First-principles data

| Compound | System | Method | Remark | Result |
|---|---|---|---|---|
| aqueous-phase reaction in which H2O2 oxidizes the Si-H bond of a Si(GeH3)3-H cluster used to model SiGe | 3 further explicit waters, etchant at 1 mol/L, multistep oxidation | ωB97M-V/SMD//B3LYP-D4 | this method missed its lab check | ΔG‡(25 °C, largest rise from reactants or any earlier minimum) 146.3 kJ/mol; log10 k (Eyring, per bond, k in s⁻¹, 25 °C, 1 M etchant) -12.8; decimal logarithm of the second-order Eyring rate coefficient per bond in dm³ mol⁻¹ s⁻¹ at 25 °C and infinite dilution -12.8 |
| aqueous cleavage of the Si-O bond of SiF3-OSO2OH (a cluster model of SiO2 in sulfuric acid) by HF with H3O⁺ | 3 further explicit waters, etchant at 1 mol/L, its parts already together, associative path | ωB97M-V/SMD//B3LYP-D4 | this method missed its lab check | ΔG‡(25 °C, largest rise from reactants or any earlier minimum) 16.4 kJ/mol; log10 k (Eyring, per bond, k in s⁻¹, 25 °C, 1 M preassociated etchant) 9.9 |
| breaking of the Si–H bond in SiF3-H by aqueous HF2⁻ | 3 further explicit waters, etchant at 1 mol/L, associative path | ωB97M-V/C-PCM//B3LYP-D4 | this method missed its lab check; rough, as its top isn't a saddle | ΔG‡(25 °C, largest rise from reactants or any earlier minimum) 35.4 kJ/mol; log10 k (Eyring, per bond, k in s⁻¹, 25 °C, 1 M etchant) 6.6 |
| Ge–H bond cleavage by F⁻ in the germanium cluster model Ge(GeH3)F2–H in aqueous solution | 3 further explicit waters, etchant at 1 mol/L, an alternative to the lowest path found, associative path | r2SCAN-D4/SMD//B3LYP-D4 | this method missed its lab check; rough, as a constrained structure stands in for a saddle; ωB97M-V's barriers for Ge and SiGe are far above those from measured etch rates | ΔG‡(25 °C, largest rise from reactants or any earlier minimum) 110.8 kJ/mol |
| HF2⁻-mediated Si–N bond breaking in the Si(OH)3-N(SiH3)2 cluster model of silicon nitride in water | 3 further explicit waters, etchant at 1 mol/L, associative path | ωB97M-V/C-PCM//B3LYP-D4 | this method missed its lab check; ωB97M-V's Si-N barriers are far below those from measured etch rates | ΔG‡(25 °C, largest rise from reactants or any earlier minimum) 70.1 kJ/mol; log10 k (Eyring, per bond, k in s⁻¹, 25 °C, 1 M etchant) 0.5 |
| OH⁻-mediated Si–N bond breaking in the Si(NH2)3-N(SiH3)2 cluster model of silicon nitride in water | 3 further explicit waters, etchant at 1 mol/L, associative path | ωB97M-V/C-PCM//B3LYP-D4 | this method missed its lab check; ωB97M-V's Si-N barriers are far below those from measured etch rates | ΔG‡(25 °C, largest rise from reactants or any earlier minimum) 64.2 kJ/mol; log10 k (Eyring, per bond, k in s⁻¹, 25 °C, 1 M etchant) 1.5 |
| reaction of Si(OH)3-OH with HF in water that breaks the Si-O bond | 1 further explicit water, etchant at 1 mol/L, associative path | ωB97M-V/SMD//B3LYP-D4 | this method missed its lab check | ΔG‡(25 °C, largest rise from reactants or any earlier minimum) 77.8 kJ/mol; log10 k (Eyring, per bond, k in s⁻¹, 25 °C, 1 M etchant) -0.8; decimal logarithm of the second-order Eyring rate coefficient per bond in dm³ mol⁻¹ s⁻¹ at 25 °C and infinite dilution -0.8 |
| oxidative attack of CH3C(O)OOH on the Si–H bond of the SiGeSn model cluster Si(SiH3)(SnH3)(OH)-H in aqueous solution | 3 further explicit waters, etchant at 1 mol/L, an alternative to the lowest path found, one-step oxidation | ωB97M-V/SMD//B3LYP-D4 | this method missed its lab check; probably too high, as this functional overestimates saddles with a long O-O bond | ΔG‡(25 °C, largest rise from reactants or any earlier minimum) 129.4 kJ/mol |